DFT results

Calculations on atomic Ta adsorbed on N-terminated ε-TaN(10-11) with rev-vdW-DF2 yield a closest Ta(ads)–N(surf) contact of 2.00 angstrom and a minimum Ta-Ta bond length between adsorbate and surface of 2.79 angstrom.